Formula & System & Method & Remark & Result \\
\hline
clean (0001) surface of cobalt & band of the rock of CH3 bonded to C (mixed with the C-C stretch of CH3 bonded to C; one mode per cell) at the reacting site after the step EtSH → SEt* + H* (EtSH dissociates at a bond to H), 0.8 nm² cell & PBEsol & not checked against measurements; the product may have lower forms & infrared intensity (per cell, field normal to the surface) 6.1 km/mol \\
amorphous InGaZnO4 with 6.9 OH per nm² & band of the bend of OH bonded to two Zn (one mode per cell) at the reacting site before the step O-H* + WF6 → O-WF5* + HF, 1.2 nm² cell & PBEsol & not checked against measurements; one small patch, and a learned potential made the glass; rough, from few k-points & infrared intensity (per cell, summed over both in-plane directions) 140 km/mol \\